Calculated properties

AlLu3O6(10-11) surface in R-3, #148 | DFT-r2SCAN | surface energy 1.6 J/m²
MnMgTe2(201) surface in P-4m2, #115 | r²SCAN+rVV10 | surface energy 0.6 J/m²
Zr2MgO5(001) surface in Cmcm, #63 | DFT-r2SCAN | surface energy 1.1 J/m²
Zr5S2(311) surface in C2/c, #15 | DFT-r2SCAN | surface energy 1.5 J/m²
Fe2ReAl in Fm-3m, (331) surface | DFT-r2SCAN | surface energy 2.4 J/m²
Al2Ta3Si4(13-1) surface in C2, #5 | DFT-r2SCAN | surface energy 2.1 J/m²
GeSi7 in P1, (012) surface | DFT-r2SCAN (remark: may be polar) | surface energy 1.5 J/m²
AlMnB(112) surface in C2/m, #12 | DFT-r2SCAN | surface energy 1.6 J/m²
Sn4Fe3(112) surface in C2/m, #12 | DFT-r2SCAN | surface energy 1.0 J/m²
KRbSiO3(11-1) surface in C2/m, #12 | DFT-r2SCAN | surface energy 0.3 J/m²
MgNiSnO4 in Imma, (211) surface | DFT-r2SCAN | surface energy 1.5 J/m²
LuSc(BO3)2 in R-3, (10-14) surface | DFT-r2SCAN | surface energy 1.0 J/m²